Simulation summary

## Mo2SeTe3 (space group P-6m2), P3m1 order with 15% unlike pairs
DFT (LDA) results
G_VRH: 34.20 GPa
Young's modulus (Voigt–Reuss–Hill average): 82.49 GPa
max. Γ phonon freq. (computed cell): 333.6 cm-1
VRH Poisson's ratio: 0.206

## rhombohedral TlLaAsCl (space group R3m)
PET-OMAD-S (machine-learned potential) results
G_VRH: 9.85 GPa
Young's modulus (Voigt–Reuss–Hill average): 25.76 GPa
elastic stiffness constant C11: 53.08 GPa
elastic stiffness constant C12: 24.24 GPa
elastic stiffness constant C13: 9.84 GPa
elastic stiffness constant C33: 25.92 GPa